DFT results

We ran transition-state theory on r2SCAN+rVV10 on the reaction Cl* + H* → HCl(g) (recombinative desorption) at the two atoms of one dimer (Si-Cl and Ge-H) on otherwise Cl-covered Si(001)-2×1 (2.36 nm² cell) (remark: this method missed its lab check on barriers; the products lie above the transition state) and found that its decadic logarithm of the kinetic constant for passing over the barrier, k in s⁻¹, at 400 °C is -2.8, its decadic logarithm of the kinetic constant for passing over the barrier, k in s⁻¹, at 600 °C is 0.9, its decadic logarithm of the kinetic constant for passing over the barrier, k in s⁻¹, at 800 °C is 3.3 and its decadic logarithm of the kinetic constant for passing over the barrier, k in s⁻¹, at 1000 °C is 4.8. When the etch step (*Si)3SiF + HF(g) + H2O(g) → (*Si)2SiF2 + *SiH + H2O(g) (HF breaking the Si-Si back bond, with H2O as the proton's relay) on Si(111), with one H on each top Si atom (1.15 nm² cell) is calculated with transition-state theory on r2SCAN+rVV10 (remark: this method missed its lab check on barriers; a lower path may exist; other bonds change too), the log10 of the surface reaction rate constant in s⁻¹ at 25 °C, from the adsorbed state is -17.6, the log10 of the surface reaction rate constant in s⁻¹ at 250 °C, from the adsorbed state is -5.3 and the log10 of the surface reaction rate constant in s⁻¹ at 600 °C, from the adsorbed state is 1.2. We ran transition-state theory on HSE06-D3(BJ)//r2SCAN+rVV10 on the reaction Sb (adatom) + As (top layer) → Sb (top layer) + As (adatom) (an adatom's exchange into the top layer) on clean Si(001)-2×1 whose outermost atomic layer is As (2.36 nm² supercell) (remark: not checked against measurements; a lower path may exist; its electronic state is in doubt) and found that its decadic logarithm of the kinetic constant for passing over the barrier, k in s⁻¹, at 400 °C is 0.9, its decadic logarithm of the kinetic constant for passing over the barrier, k in s⁻¹, at 600 °C is 3.7, its decadic logarithm of the kinetic constant for passing over the barrier, k in s⁻¹, at 800 °C is 5.4 and its decadic logarithm of the kinetic constant for passing over the barrier, k in s⁻¹, at 1000 °C is 6.6. When the reaction N-Ta(NtBu)(NEt2)2* + NH3 → N-Ta(NtBu)(NH2)(NEt2)* + HNEt2 (co-reactant's ligand exchange; following N-H* + Ta(NtBu)(NEt2)3 → N-Ta(NtBu)(NEt2)2* + HNEt2; the grafted Ta is bonded to one NH of the surface) on (0001) surface of β-Si₃N₄ covered by 6.0 NH₂ and 6.0 NH per nm² (1.50 nm² supercell) is calculated with transition-state theory on rev-vdW-DF2//r2SCAN+rVV10 (remark: r2SCAN+rVV10 missed its lab check on barriers), the log10 of the surface reaction rate constant in s⁻¹, starting from the adsorbed state, at 300 °C is 5.6 and the log10 of the surface reaction rate constant in s⁻¹, starting from the adsorbed state, at 400 °C is 6.8.